Computed values

Task: estimate the r2SCAN+rVV10 result for ReRhP2 (C2/m).
Answer: magnetic moment 0.00 μB per atom

Q: What does r²SCAN give for trigonal Li₃AlS₂ (P3̄m1)?
A: The magnetic moment is 0.00 μB per atom.

Q: What does r²SCAN give for rhombohedral Ti₂W₅Fe₆ (R3̄m)?
A: The magnetic moment is 0.00 μB per atom.

Task: estimate the r²SCAN result for monoclinic La₂Co₂Ru (C2/m).
Answer: magnetic moment 0.00 μB per atom

Q: What does r2SCAN+U+rVV10 give for monoclinic CuFe(CO₃)₂ (C2/m)?
A: The magnetic moment is 0.00 μB per atom.

Q: What does r2SCAN+rVV10 give for MgZnSe2 (Pmn21)?
A: The magnetic moment is 0.00 μB per atom.

Q: What does r²SCAN give for triclinic Sr₄Y₄(P₂Se₆)Se₈ (P1̄)?
A: The magnetic moment is 0.00 μB per atom.

Q: What does r²SCAN give for tetragonal SrCa₄Si₂ (P4/nmm)?
A: The magnetic moment is 0.00 μB per atom.

Q: What does r²SCAN give for hexagonal Ba₂CrRuO₆ (P6₃mc)?
A: The magnetic moment is 0.60 μB per atom.

Task: estimate the r²SCAN result for monoclinic Sr₄CaSi₂ (P2₁/m) (remark: the magnetic order is undecided).
Answer: magnetic moment 0.03 μB per atom

Task: estimate the r2SCAN+rVV10 result for Mn2InGaAl2Te6Se2 (Pm).
Answer: magnetic moment 0.00 μB per atom

Q: What does r²SCAN give for tetragonal LaY₂H₆ (P4/mmm)?
A: The magnetic moment is 0.00 μB per atom.

Task: estimate the r2SCAN+rVV10 result for monoclinic YZn₃GaBi₄ (Pm).
Answer: magnetic moment 0.00 μB per atom

As measured, Fe2O3 (phase not stated) has a saturation moment per atom of 0.48 μB (saturation moment at 0 K, printed per Fe atom, ferromagnetic form).
Q: What does r2SCAN+U+rVV10 give for monoclinic Fe₂O₃ (C2/m)?
A: The magnetic moment is 0.00 μB per atom.

Q: What does optB86b-vdW give for Ag3RuS8 (R-3)?
A: The magnetic moment is 0.00 μB per atom.

Q: What does r²SCAN give for hexagonal Mn₂Be₁₄Al₃ (P6̄m2)?
A: The magnetic moment is 0.00 μB per atom.

Task: estimate the r²SCAN result for monoclinic Zn₂Sc₂O₅ (Cc).
Answer: magnetic moment 0.00 μB per atom

Task: estimate the r²SCAN result for Zn2GeO3 (Pma2).
Answer: magnetic moment 0.00 μB per atom

Task: estimate the r²SCAN result for NaNiO2 (C2/c) (remark: the magnetic order is undecided).
Answer: magnetic moment 0.25 μB per atom

Q: What does r2SCAN+rVV10 give for Cr2SnTe5 (P21/m)?
A: The magnetic moment is 0.01 μB per atom.

Q: What does r²SCAN give for cubic Ti₃Co₈ZnSi₄ (Pm3̄m)?
A: The magnetic moment is 0.38 μB per atom.

Q: What does r²SCAN give for triclinic Fe₄Al₂GeSi (P1)?
A: The magnetic moment is 0.85 μB per atom.

Task: estimate the r²SCAN result for orthorhombic CsMnIrH₆ (P2₁2₁2₁).
Answer: magnetic moment 0.00 μB per atom

Q: What does r²SCAN give for orthorhombic CoPN₂ (Fdd2)?
A: The magnetic moment is 0.50 μB per atom.